Calculated properties

[rev-vdW-DF2] CO adsorbed on Al/Co-terminated CoAl(110) precovered with 6.6 O per nm², 0.91 nm² cell (remark: the program warned about an electronic state): shortest C-Co distance (adsorbate C, surface Co) = 1.74 Å, intra-adsorbate C–O bond length = 1.16 Å